SiO$_2$ on Si(001), Si dangling bond (backed by three Si, a model of the Pb1 centre) with added S near the interface, distance from interface 2 into the Si: 0.7 Å
functional: HSE06 hybrid DFT
remark: one site in one model; the passivant also bonds to other atoms
net spin moment (charge state 0): 1 μB
length of the S atom's shortest bond, to Si (charge state 0): 2.08 Å
intrinsic atomic orbital (IAO) charge of the S atom (charge state 0): -0.36 e
largest Hirshfeld spin of one atom, on S (charge state 0): 0.31 μB

magnesium ad-atom on a free-standing single sheet of hexagonal BN
functional: HSE06 hybrid DFT
remark: such sites, shapes and spins missed their lab check
net spin moment (charge +1): 1 μB
distance from the Mg atom to its nearest neighbour, N (charge +1): 2.47 Å
Bader charge of the Mg atom (charge +1): 0.98 e
net spin moment (charge 0): 0.0 μB

O vacancy near the interface of SiO$_2$ on the (0001) and (000-1) faces of 4H-SiC, 3.1 Å into the amorphous SiO$_2$ from interface 1, the Si face (0001) of 4H-SiC against SiO$_2$, site bonded to 2 Si
functional: HSE06 hybrid DFT
remark: one site in one model
net spin moment (charge state 0): 0.00 μB
shortest distance across the vacancy, Si-Si (charge state 0): 2.48 Å

interstitial In atom in hydrogenated amorphous silicon containing 10 at.% hydrogen, defect charge +3, energetically preferred site of each cell, arithmetic mean over cells
functional: r2SCAN meta-GGA
remark: a learned potential made the glass; charge or spin leaves the guest in some cells
net spin moment: 0 μB

WS$_2$ (2H, freestanding monolayer, 2% biaxial compression) with N in place of one S atom
functional: HSE06 hybrid DFT
remark: such sites, shapes and spins missed their lab check
net spin moment (charge +1): 0.0 μB
distance from the N atom to its nearest neighbour, W (charge +1): 1.96 Å
Bader charge of the N atom (charge +1): -1.23 e
net spin moment (charge 0): 1 μB
distance from the N atom to its nearest neighbour, W (charge 0): 1.99 Å
Bader charge of the N atom (charge 0): -1.22 e

near-interfacial V_O defect containing 2 added H atoms, a-SiO$_2$ on a-InGaZnO$_4$, d$_{int}$ = 1.3 Å (in a-InGaZnO$_4$, from interface #1)
functional: HSE06 hybrid DFT
remark: one site in one model
net spin moment (charge state +2): 0.00 μB

interstitial Ni inside the layer in free-standing monolayer InSe
functional: HSE06 hybrid DFT
remark: such sites, shapes and spins missed their lab check
net spin moment (charge +1): 1 μB
distance from the Ni atom to its nearest neighbour, Se (charge +1): 2.50 Å
Bader charge of the Ni atom (charge +1): 0.11 e
net spin moment (charge 0): 0.0 μB
distance from the Ni atom to its nearest neighbour, In (charge 0): 2.55 Å
Bader charge of the Ni atom (charge 0): -0.38 e

interstitial-type O defect near the boundary of non-crystalline HfO$_2$ on non-crystalline InGaZnO$_4$, depth of 1.4 Å in amorphous InGaZnO$_4$ from interface 1, 1 O neighbor(s) in charge state +2, 1 Ga and 3 Zn neighbor(s) in charge state -2
functional: HSE06 hybrid DFT
remark: one site in one model; the defect moves or rebonds away from this site
net spin moment (charge state 0): 0.00 μB
length of the O atom's shortest bond, to Ga (charge state 0): 1.837 Å
intrinsic atomic orbital (IAO) charge of the O atom (charge state 0): -1.10 e

vacant O site near the boundary between non-crystalline HfO$_2$ and non-crystalline InGa$_3$Zn$_2$O$_8$, distance to interface 2 = 3.0 Å, in a-HfO$_2$, Hf coordination number 3
functional: HSE06 hybrid DFT
remark: one site in one model
net spin moment (charge state +2): 0.00 μB
shortest distance across the vacancy, Hf-Hf (charge state +2): 3.86 Å

N2-for-Se substitution in a suspended 2H-MoSe2 monolayer
functional: HSE06 hybrid DFT
remark: the same atoms are lower as another defect; such sites, shapes and spins missed their lab check
net spin moment (charge +1): 1 μB
net spin moment (charge 0): 2 μB
net spin moment (charge -1): 1 μB

near-interfacial V_O defect with one N atom added, a-HfO$_2$ on a-In$_3$GaZn$_2$O$_8$, d$_{int}$ = 0.0 Å (in a-HfO$_2$, from interface #2)
functional: HSE06 hybrid DFT
remark: one site in one model
net spin moment (charge state 0): 1 μB
length of the N atom's shortest bond, to Zn (charge state 0): 1.984 Å
intrinsic atomic orbital (IAO) charge of the N atom (charge state 0): -0.90 e
largest Hirshfeld spin of one atom, on N (charge state 0): 0.71 μB

an O vacancy with added 2 H near the interface of amorphous Al2O3 on bixbyite In2O3(001), 4.7 Å into the bixbyite In2O3 from interface 1
functional: HSE06 hybrid DFT
remark: one site in one model
net spin moment (charge state +2): 0.00 μB

one F atom on free-standing monolayer h-BN with a four-atom hole (one N and its three neighbours) whose 6 rim atoms are replaced by O, where the atom lands
functional: RPBE-D3(0) on r²SCAN+rVV10 geometries
net spin moment: 1 μB

O vacancy near the SiO$_2$/Si$_3$N$_4$ interface, distance to interface 1 = 0.4 Å, in a-SiO$_2$, Si coordination number 2
functional: HSE06 hybrid DFT
remark: one site in one model; the carrier is trapped on other atoms nearby
net spin moment (charge state -2): 0.00 μB
shortest distance across the vacancy, Si-Si (charge state -2): 2.36 Å

Ga3≡As• dangling bond near the HfO$_2$/GaAs(110) interface, 1.1-Å depth in GaAs relative to interface 2, where the lower (110) face of GaAs meets HfO$_2$
functional: HSE06 hybrid DFT
remark: one site in one model
net spin moment (charge state -1): 0.00 μB
length of the As atom's shortest bond, to Ga (charge state -1): 2.421 Å
intrinsic atomic orbital (IAO) charge of the As atom (charge state -1): -0.27 e

interstitial-type H defect near the boundary of non-crystalline Al$_2$O$_3$ on non-crystalline InGaZn$_4$O$_7$, distance to interface 1 = 1.2 Å, in a-InGaZn$_4$O$_7$, CN(O) = 1 at q = +1, CN(In) = 1 at q = -1
functional: HSE06 hybrid DFT
remark: one site in one model
net spin moment (charge state 0): 1 μB
intrinsic atomic orbital (IAO) charge of the H atom (charge state 0): 0.03 e
largest Hirshfeld spin of one atom, on H (charge state 0): 0.58 μB

N dangling bond (backed by two Ga and one Al) with O in place of the N near the interface of SiO2 on the polar faces of Al0.25Ga0.75N, distance from interface 2 1.1 Å, within Al$_{0.25}$Ga$_{0.75}$N, (000$\bar{1}$) N-face in contact with SiO$_2$
functional: HSE06 hybrid DFT
remark: one site in one model
net spin moment (charge state 0): 0.00 μB
length of the O atom's shortest bond, to Al (charge state 0): 1.8 Å
intrinsic atomic orbital (IAO) charge of the O atom (charge state 0): -0.78 e

interstitial H near the interface of Si3N4 on the polar faces of Al0.25Ga0.75N, 5.0 Å into the amorphous Si3N4 from interface 1, the metal face, (0001), of Al0.25Ga0.75N against Si3N4, bonded to 1 N at charge +1, bonded to 1 Si at charge -1
functional: HSE06 hybrid DFT
remark: one site in one model
net spin moment (charge state 0): 1 μB
length of the H atom's shortest bond, to Si (charge state 0): 1.509 Å
intrinsic atomic orbital (IAO) charge of the H atom (charge state 0): -0.20 e
largest Hirshfeld spin of one atom, on N (charge state 0): 0.62 μB

interstitial-type H defect near the boundary of non-crystalline HfO$_2$ on non-crystalline SiO$_2$, distance to interface 2 = 2.5 Å, in a-SiO$_2$, CN(O) = 1 at q = +1, CN(Si) = 1 at q = -1
functional: HSE06 hybrid DFT
remark: one site in one model; the H stays a proton, with its electrons on the stack's own atoms
net spin moment (charge state 0): 1 μB
length of the H atom's shortest bond, to O (charge state 0): 0.970 Å
intrinsic atomic orbital (IAO) charge of the H atom (charge state 0): 0.42 e
largest Hirshfeld spin of one atom, on Si (charge state 0): 0.69 μB

an O vacancy with added NH near the interface of amorphous HfO2 on amorphous In2O3, 1.3 Å into the amorphous In2O3 from interface 1
functional: HSE06 hybrid DFT
remark: one site in one model; the passivant doesn't stay bonded at the defect
net spin moment (charge state +4): 0.00 μB

interstitial H near the interface of Si3N4 on Si(001), 4.3 Å into the amorphous Si3N4 from interface 2, bonded to 1 N at charge +1, bonded to 1 Si at charge -1
functional: HSE06 hybrid DFT
remark: one site in one model
net spin moment (charge state 0): 1 μB
length of the H atom's shortest bond, to Si (charge state 0): 1.793 Å
intrinsic atomic orbital (IAO) charge of the H atom (charge state 0): 0.04 e
largest Hirshfeld spin of one atom, on H (charge state 0): 0.27 μB

S-substitutional F in freestanding ML 2H-MoS$_2$
functional: HSE06 hybrid DFT
remark: the spin is unsure; such sites, shapes and spins missed their lab check
net spin moment (charge -1): 2 μB

V_O with 2 N substituting for 2 adjacent O, near the amorphous Al$_2$O$_3$/amorphous InGaZnO$_4$ interface, d$_{int}$ = 2.0 Å (in a-Al$_2$O$_3$, from interface #1)
functional: HSE06 hybrid DFT
remark: one site in one model
net spin moment (charge state 0): 0.00 μB

N on Se's site in free-standing monolayer MoSSe (Janus 2H)
functional: HSE06 hybrid DFT
remark: such sites, shapes and spins missed their lab check
net spin moment (charge -1): 0.0 μB
distance from the N atom to its nearest neighbour, Mo (charge -1): 2.00 Å
Bader charge of the N atom (charge -1): -1.20 e